Simulation summary

The reaction O-H* + MoO2Cl2 → O-MoO2Cl* + HCl at a full inhibitor layer of aniline (bound by aniline + OH* → C6H6N* + H2O; 3.4 per nm²), less one molecule per cell, on amorphous SiO2 with 4.1 OH per nm² (1.45 nm² cell, gas at 10 Pa) was studied in transition-state theory on HSE06-D3(BJ)//r²SCAN+rVV10 (remark: not checked against measurements; one patch of a glass that a learned potential made; the slab has a lower form; with estimated vibrations), where its log10 of the net rate per site in s⁻¹ at 250 °C, ignoring competing reactions equals -3.1, its log10 of the net rate per site in s⁻¹ at 400 °C, ignoring competing reactions equals -2.4 and its log10 of the net rate per site in s⁻¹ at 550 °C, ignoring competing reactions equals -2.0.
Within transition-state theory on rev-vdW-DF2//r²SCAN+rVV10, the reaction Ru(dmbd)(CO)2* + H2 → Ru(dmbd)(CO)2(H2) (which leaves the surface) on β-Si3N4(0001) with 6.0 OH and 6.0 NH per nm², carrying the product of Ru(dmbd)(CO)3 → Ru(dmbd)(CO)2* + CO (1.50 nm² cell, gas at 10 Pa) (remark: not checked against measurements; the saddle may be that of another motion; the slab has a lower form) is found to have a log10 of the net rate per site in s⁻¹ at 150 °C, ignoring competing reactions of -0.5, a log10 of the net rate per site in s⁻¹ at 250 °C, ignoring competing reactions of 0.4, a log10 of the net rate per site in s⁻¹ at 350 °C, ignoring competing reactions of 1.1 and a log10 of the net rate per site in s⁻¹ at 450 °C, ignoring competing reactions of 1.6.
Within transition-state theory on rev-vdW-DF2//r²SCAN+rVV10, the reaction HfCp(NMe2)3 → Hf(C5H5)(NMe2)2* + NMe2* (HfCp(NMe2)3 = (cyclopentadienyl)tris(dimethylamido)hafnium) at a full inhibitor layer of 1,2,4-triazole (bound by triazole → C2H3N3*; 3.8 per nm²) on bare (0001) face of ruthenium (1.57 nm² cell, gas at 10 Pa) (remark: not checked against measurements; a structure isn't fully relaxed; from a constrained structure, not a true saddle; the final products' energy is unknown; the inhibitors move aside, over an unknown barrier; with estimated vibrations) is found to have a log10 of the net rate per site in s⁻¹ at 150 °C, ignoring competing reactions of -31.4, a log10 of the net rate per site in s⁻¹ at 250 °C, ignoring competing reactions of -26.8 and a log10 of the net rate per site in s⁻¹ at 350 °C, ignoring competing reactions of -23.6.
The reaction [C4H10O3P]H* + HfCl4 → [C4H10O3P]HfCl3* + HCl at a full inhibitor layer of butylphosphonic acid (bound by BuPO3H2 + OH* → PC4H10O3* + H2O; 3.3 per nm²) on a-HfO$_{2}$ (6.7 OH/nm²) (1.19 nm² cell, gas at 10 Pa) was studied in transition-state theory on ωB97M-V//r²SCAN+rVV10 (remark: not checked against measurements; an unconfirmed saddle; one patch of a glass that a learned potential made; the separated products may be too high; with estimated vibrations), where its log10 of the net rate per site in s⁻¹ at 150 °C, ignoring competing reactions equals 4.1, its log10 of the net rate per site in s⁻¹ at 250 °C, ignoring competing reactions equals 4.1 and its log10 of the net rate per site in s⁻¹ at 350 °C, ignoring competing reactions equals 4.1.
The reaction N-H* + HfCl4 → N-HfCl3* + HCl on NH-terminated TiN(111) (a full NH monolayer on the sites of the next N layer) (0.93 nm² cell, gas at 10 Pa) was studied in transition-state theory on rev-vdW-DF2//r²SCAN+rVV10 (remark: this method missed its lab check on sticking probabilities), where its log10 of the net rate per site in s⁻¹ at 150 °C, ignoring competing reactions equals 4.2, its log10 of the net rate per site in s⁻¹ at 250 °C, ignoring competing reactions equals 4.1, its log10 of the net rate per site in s⁻¹ at 350 °C, ignoring competing reactions equals 4.1 and its log10 of the net rate per site in s⁻¹ at 450 °C, ignoring competing reactions equals 4.0.